| Crystal | Symmetry | Case | Theory | DOS near EF (about ±0.2 eV) [states/eV per atom] | Mean carrier speed at the Fermi energy [10⁵ m/s] |
|---|---|---|---|---|---|
| NbAu2 | P6/mmm, no. 191 | at p = 12 GPa | HSE | 0.213 | 7.854 |